Computed values

Compound	Symmetry	Functional	Remark	E$_{form}$ [eV atom⁻¹]
WVTe4	R3m	LDA	doubtful: it includes the strain energy of another functional's geometry	-0.12
CsLi$_2$Bi	Pmmn	WC	-	-0.58